First-principles data

According to r2SCAN on HSE06 geometries, the S<sub>O</sub> defect in m-HfO<sub>2</sub> (charge +1, spin 1/2, on the O site with 3 Hf at a mean 2.08 Å, about C1 symmetry, nucleus: O with 3 Hf at 2.07 to 2.14 Å, 2.58 Å from the atom with the most spin) (remark: this charge is never the stable one) has a ¹⁷O C<sub>Q</sub> of -1.21 MHz and an atomic spin population (Voronoi partitioning) of 0.029 electrons.
According to r2SCAN on HSE06 geometries, Cr on Si's site in alpha-quartz SiO2 (P3221) (charge -1, spin 3/2, about C2 symmetry, nucleus: O with 2 Si at 1.60 to 1.63 Å, 3.62 Å from the atom with the most spin, mean of 2 alike) has a ¹⁷O C<sub>Q</sub> of -5.35 MHz and an atomic spin population (Voronoi partitioning) of 0.002 electrons.
According to r2SCAN on HSE06 geometries, a nearest-neighbor Mg<sub>Al</sub>–H<sub>i</sub> pair in alpha-Al<sub>2</sub>O<sub>3</sub> (R-3c) (charge +1, spin 1/2, about C1 symmetry, nucleus: O with 3 Al at 1.88 to 1.99 Å, with the most spin) (remark: this charge is never the stable one) has a ¹⁷O C<sub>Q</sub> of -10.8 MHz and an atomic spin population (Voronoi partitioning) of 0.694 electrons.
At the HSE06 level, a nearest-neighbor Sn<sub>Ga</sub>–v<sub>Ga</sub> pair in monoclinic InGaZnO<sub>4</sub> (P2/m) (Ga and Zn ordered in rows, charge -1, spin 1/2, about C1 symmetry, nucleus: O with 2 Ga at 1.88 to 2.21 Å and 2 Zn at 1.98 to 1.99 Å, 2.55 Å from the atom with the most spin) (remark: this charge is never the stable one; the sign means little, as η is near 1) shows a ¹⁷O C<sub>Q</sub> of -3.20 MHz and an asymmetry of the EFG tensor of 0.92.